{"formula": "HfZrTi2O8", "sg": "P1", "xc": "HSE06", "remark": "doubtful: it includes the strain energy of another functional's geometry", "alloy formation enthalpy from the Pc parent compounds ZrTiO4 and HfTiO4 [meV atom⁻¹]": 0.192}